Simulation summary

| Compound | Space group | System | Theory | Remark | Result |
|---|---|---|---|---|---|
| aniline adsorbed on amorphous SiO2 with 4.1 Si-CH3 per nm² | - | coverage 0.69 per nm², intact | ωB97M-V//r2SCAN+rVV10 | not checked against measurements; one small patch, and a learned potential made the glass | adsorption energy (negative if bound) -0.92 eV |
| h-BN-like GaN with 16.7% In substitution on the cation sublattice, layers constrained to be planar | - | unstressed, disorder represented by a single Ga$_{40}$In$_8$N$_{48}$ quasirandom cell | r2SCAN+rVV10 | - | volume per cation site 23.46 Å³; c/a ratio 1.418 |
| Si-site Al at the commensurate B20 CoSi(001)/TiN(111) heterointerface, Ti-terminated on the TiN side | - | on the most loosely packed Si site, 1.15 nm²/solute, 6:15 matched surface cells, rotated 0°, TiN strained by 1.5%/-2.4% | DFT (r2SCAN) | not checked against measurements; an idealized interface, with no sites tried inside the TiN; the host has moments that may be an artifact; the interface was relaxed in a higher electronic state | segregation energy from a substitutional site in bulk CoSi (negative if bound) -0.17 eV |
| amorphous Si$_3$N$_4$ with 4.3 NH$_2$ and 4.3 NH per 100 Å² of surface | - | HfI4 adsorbed, supercell area of 1.16 nm² | transition-state theory on r2SCAN+rVV10 | not checked against measurements; includes a surface proton's move; one patch of a glass that a learned potential made; the slab has a lower form | Arrhenius activation energy of molecular desorption (250 °C) 2.16 eV; log10 of the prefactor of molecular desorption in s⁻¹ (250 °C) 18.4; log10 of the rate constant of molecular desorption in s⁻¹ (150 °C) -7.3; log10 of the rate constant of molecular desorption in s⁻¹ (250 °C) -2.4; log10 of the rate constant of molecular desorption in s⁻¹ (350 °C) 1.0; log10 of the rate constant of molecular desorption in s⁻¹ (450 °C) 3.4 |
| CaCu5-type Cu$_5$Y | - | (11-20) surface orientation, in-plane transport direction orthogonal to [0001], no grain boundaries, purely diffuse surface scattering | r2SCAN + a Boltzmann size-effect model | not checked against measurements; its bulk resistivity comes from a calculation that missed its lab check | thin-film resistivity at 295 K (5 nm thick) 27.6 μΩ cm; thin-film resistivity at 295 K (10 nm thick) 19.6 μΩ cm; thin-film resistivity at 295 K (20 nm thick) 15.4 μΩ cm |
| gas-phase reaction BiH2(vinyl) → BiH3 + C2H2 | - | - | PBE0-D3(BJ) | not checked against measurements | reaction enthalpy at 298 K 163.2 kJ/mol; reaction entropy at 298 K and 1 bar 126 J/(mol K) |
| organosilicate glass (SiCOH) with CH3/Si = 1/3 (Si$_{30}$C$_{10}$O$_{55}$H$_{30}$ model) | - | reaction Si-CH3 + H2 → Si-H + CH4 of one molecule with one Si-CH3 bond, at one 1.83 Å Si–C linkage selected for a low-energy final state, target Si bonded to 3 O and 1 C, leaving C to 3 H and 1 Si, with Si–C–X angles of 110°, 111° and 112° | PBE0-D3(BJ) on r2SCAN+rVV10 geometries | not checked against measurements; the glass is a bond-switching model | energy of the molecule beside the bond before it reacts (relative to the free gas and the empty glass) 0.20 eV |
| isolated Mg⁰–Ti⁰ atom pair | - | ΔE = E$_{pair}$ − ΣE_atom, lowest electronic state identified | scalar-relativistic Hartree-Fock | not checked against measurements | interaction energy (1.6 Å apart) 8.996 eV; interaction energy (1.8 Å apart) 5.573 eV; interaction energy (2 Å apart) 3.570 eV; interaction energy (2.2 Å apart) 2.321 eV; interaction energy (2.4 Å apart) 1.569 eV; interaction energy (2.6 Å apart) 1.098 eV |
| Ru(0001) (clean surface) | - | tetrakis(dimethylamido)hafnium adsorbed on a full inhibitor layer of acetylacetone (enol) (bound by Hacac → C5H7O2* + ½ H2; 2.5 per nm²), less one molecule per cell,, supercell area 1.57 nm², p$_{gas}$ = 10 Pa | transition-state theory on rev-vdW-DF2//r2SCAN+rVV10 | not checked against measurements; with estimated vibrations | log10 of the equilibrium fractional coverage by the intact molecule, ignoring reactions (250 °C) -8.2 |
| gas-phase dissociative electron attachment e⁻ + AlCl(OMe) → Al(OMe) + Cl⁻ | - | - | r2SCAN-D4//ωB97X-D3(BJ) | not checked against measurements | thermochemical threshold energy at 0 K -0.30 eV |
| otherwise H-terminated Si(001)-(2×1) | - | reaction SiHCl3(g) → SiHCl2* + Cl* (dissociative adsorption; SiHCl2 goes to the Si atom and Cl to the Ga atom) at the two atoms of one dimer (bare Si and bare Ga), surface supercell of 2.36 nm² | transition-state theory on HSE06-D3(BJ)//r2SCAN+rVV10 | r2SCAN+rVV10 missed its lab check on barriers | log10 of the rate of crossing the barrier in s⁻¹ (from the gas at 1 Torr, per free site, 400 °C) 1.3; log10 of the rate of crossing the barrier in s⁻¹ (from the gas at 1 Torr, per free site, 600 °C) 1.3; log10 of the rate of crossing the barrier in s⁻¹ (from the gas at 1 Torr, per free site, 800 °C) 1.4; log10 of the rate of crossing the barrier in s⁻¹ (from the gas at 1 Torr, per free site, 1000 °C) 1.5; log10 of the rate constant of crossing the barrier in s⁻¹ (from the adsorbed state, 400 °C) 8.4; log10 of the rate constant of crossing the barrier in s⁻¹ (from the adsorbed state, 600 °C) 9.2 |
| dissociative electron attachment to gas-phase CHCl yielding H⁻ and CCl | - | - | r2SCAN-D4//ωB97X-D3(BJ) | not checked against measurements; a ground state's spin is unsure | thermochemical threshold energy at 0 K 2.67 eV |
| gas-phase dissociation Cu(allyl)⁺ → Cu⁺ + allyl | - | - | ωB97M-V//ωB97X-D3(BJ) | not checked against measurements | dissociation energy at 0 K 2.24 eV |
| TiF4 adsorbed on Al-terminated Al3Ti(110) | - | - | rev-vdW-DF2 | this method missed its lab check on binding energies | harmonic free energy of adsorption at 10 Pa (200 °C) -0.98 eV; harmonic free energy of adsorption at 10 Pa (300 °C) -0.71 eV; harmonic free energy of adsorption at 10 Pa (400 °C) -0.44 eV |
| one Pt atom on suspended single-layer 1T-ZrS$_2$ with a closest-spaced pair of V_S, one per face | - | - | HSE06+rVV10 on r2SCAN+rVV10 geometries | not checked against measurements; the empty opening is metastable; assumes that the spin changes freely; leaving the opening costs more | barrier to pass through the sheet from where it lands 1.06 eV |
| Ge_DB (three Ge neighbors) in the vicinity of the interface between N-containing GeO$_2$ and Ge(001) | - | located in Ge, interface 1 at a distance of 0.9 Å | hybrid DFT (HSE06) | one site in one model; this method failed its lab check on Si and SiC | effective correlation energy U (charge 0) 0.44 eV |
| bare Mo(110) slab | - | C atom (in C5H5; bonded to H and 2 C, and to Mo of the surface) of the adsorbed product of the step RuCp2 → Ru(C5H5)* + C5H5*, surface coverage 0.89 nm⁻² | PBEsol ΔSCF on r2SCAN+rVV10 geometries | its lab check passed, but had no case like this; the product may have lower forms | core-level C 1s binding energy (from the Fermi level, calibrated to one measured line) 284.16 eV |
| C (carbon) | Fd-3m, No. 227 | Al interstitial, q = +2, 1 unpaired spin, without phonon-carrier scattering | PBEsol (partly with r2SCAN force constants) + T-matrix and Boltzmann transport | the same calculation in r2SCAN missed its lab check on dopants that give free carriers; leaves out scattering by the defect's spin or reorientation; from a small supercell, whose images affect the defect strongly | threshold defect concentration (lowering the lattice thermal conductivity at 300 K by 10%) 1.3e+18 cm⁻³; threshold defect concentration (lowering the lattice thermal conductivity at 300 K by 50%) 1.7e+19 cm⁻³ |
| amorphous InGaZnO_x (In/Ga/Zn molar ratio 1/1/2) | - | Zn atom (bonded to 4 O; 3.59 Å from the defect) at an O vacancy holding two H (charge +2; as one H on metal and a hydroxyl; the missing O was bonded to 2 In and 2 Zn; nearest metals In at 2.0 Å, Zn at 2.5 Å, In at 2.8 Å, Zn at 3.1 Å and Zn at 3.5 Å) | LAK on r2SCAN geometries | such values missed their lab check; a learned potential made the glass | quadrupole coupling C_Q of ⁶⁷Zn 21.2 MHz |
| Sn$_2$Ni$_4$Ca | I4/mcm, No. 140 | cell and coordinates from the r²SCAN meta-GGA | PBEsol + Boltzmann transport with a constant mean free path | not checked against measurements | transverse orbital magnetoresistance Δρ/ρ (averaged over three axes, with field times mean free path at 100 T nm) 3.4 %; transverse orbital magnetoresistance Δρ/ρ (averaged over three axes, with field times mean free path at 1000 T nm) 58 %; longitudinal orbital magnetoresistance Δρ/ρ (averaged over three axes, with field times mean free path at 100 T nm) 1.6 %; longitudinal orbital magnetoresistance Δρ/ρ (averaged over three axes, with field times mean free path at 1000 T nm) 26 % |
| reaction NCl(g) → N(g) + Cl(g) | - | - | ωB97M-V//ωB97X-D3(BJ) | not checked against measurements | bond dissociation energy at 0 K 2.83 eV |
| a-InZnO (In:Zn = 1:1) | - | In atom (bonded to 6 O; 2.59 Å from the defect) at interstitial H (charge +1; as a hydroxyl; nearest metals In at 2.6 Å, Zn at 2.6 Å, In at 2.7 Å, In at 2.9 Å and In at 3.0 Å) | DFT (r2SCAN) | such values missed their lab check, which had only other elements; a learned potential made the glass; includes a lasting rearrangement of the glass | quadrupole coupling C_Q of ¹¹⁵In -201 MHz; field-gradient asymmetry η 0.60 |
| the reaction 1/2 [Cu(iPr-amd)]2(g) + 7/2 [Al(CH3)2Cl]2(g) + 7/2 H2(g) → CuAl2(s) + Al(iPr-amd)(CH3)2(g) + 4 Al(CH3)3(g) + 7 HCl(g) | - | iPr-amd: N,N'-diisopropylacetamidinate | ωB97M-V with measured sublimation enthalpies and rev-vdW-DF2's formation energy of the solid | this method missed its lab check | reaction enthalpy at 298 K 10.78 eV |
| the gas-phase dissociative ionization e⁻ + ScFCl2 → ScCl2 + F⁺ + 2 e⁻ | - | - | CCSD(T)//ωB97X-D3(BJ) | not checked against measurements | thermochemical threshold energy at 0 K 24.40 eV |